r2SCAN meta-GGA predicts that C2NbTi3 (R-3m) has a formation energy of -0.7 eV/atom.

r²SCAN+rVV10 gives rock salt holmium monosulfide a formation energy of -2.3 eV/atom.

r2SCAN meta-GGA gives PdSn3Sr (I4mm) a formation energy of -0.6 eV/atom.

HSE06 hybrid DFT gives CaFeO3 (P21/c) a formation energy of -2.1 eV/atom.

HSE06 hybrid DFT gives Ba4Hf3O10 (I4/mmm) a formation energy of -3.4 eV/atom.

r2SCAN meta-GGA predicts that TaNiH3 (Cmcm) has a formation energy of -0.1 eV/atom.

r2SCAN meta-GGA gives melilite-type Be2Gd2GeO7 a formation energy of -3.1 eV/atom.

r²SCAN+rVV10 gives FNSi (Pmn2_1) a formation energy of -2.2 eV/atom.

r²SCAN+U+rVV10 gives MnVOF5·4H2O (P2_1) a formation energy of -1.8 eV/atom.

r²SCAN+rVV10 predicts that SbTeBr (Pnma) has a formation energy of -0.4 eV/atom.

r²SCAN+rVV10 gives ordered HgTe0.25S0.75 (Pmn2_1) a formation energy of -0.2 eV/atom.

r²SCAN+rVV10 gives Cd5OS4 (I-4m2) a formation energy of -0.8 eV/atom.

r2SCAN meta-GGA gives Te4V3 (C2/m) a formation energy of -0.6 eV/atom.

r²SCAN+rVV10 predicts that rock salt strontium telluride has a formation energy of -2.0 eV/atom.

r2SCAN meta-GGA predicts that H5NaO6P2 (Cc) has a formation energy of -1.6 eV/atom.

r2SCAN meta-GGA gives B2Ni5 (C2/c) a formation energy of -0.3 eV/atom.

r2SCAN meta-GGA predicts that Al7Au3Tm (R-3c) has a formation energy of -0.5 eV/atom.

r2SCAN meta-GGA predicts that Ba2F2Te (I4/mmm) has a formation energy of -3.4 eV/atom.

r²SCAN+rVV10 predicts that As3LuO9 (Cc) has a formation energy of -1.8 eV/atom.

r2SCAN meta-GGA gives ZrNbSn (I4/mmm) a formation energy of -0.5 eV/atom.

r2SCAN meta-GGA predicts that CoF9V2 (P-3m1) has a formation energy of -2.9 eV/atom.

r2SCAN meta-GGA gives AlMn2Ru (F-43m) a formation energy of -0.4 eV/atom.

r²SCAN+rVV10 predicts that Br3CaLi (P2_1/m) has a formation energy of -2.1 eV/atom.

r2SCAN meta-GGA predicts that AcNb4O6 (P4/mmm) has a formation energy of -2.7 eV/atom.

r2SCAN meta-GGA predicts that Al3N4Y (Pmn2_1) has a formation energy of -1.6 eV/atom.

r2SCAN meta-GGA predicts that hübnerite (manganese(II) tungstate) has a formation energy of -2.3 eV/atom. As measured, it has a formation enthalpy of -1305 kJ/mol, or -2.254 eV/atom (monoclinic, 298 K).

r2SCAN meta-GGA gives HfN4Sc3 (Cmmm) a formation energy of -2.2 eV/atom.

r2SCAN meta-GGA gives LaIrO5 (P-1) a formation energy of -1.7 eV/atom.

r²SCANh predicts that Ba2MnTe3 (Pnma) has a formation energy of -1.7 eV/atom.

r2SCAN meta-GGA predicts that CaN2Zn2 (P-3m1) has a formation energy of -0.5 eV/atom.

r2SCAN meta-GGA gives B2HfTa (Amm2) a formation energy of -0.8 eV/atom.

r2SCAN meta-GGA predicts that N2Sc3Zn (P6_3/mmc) has a formation energy of -1.5 eV/atom.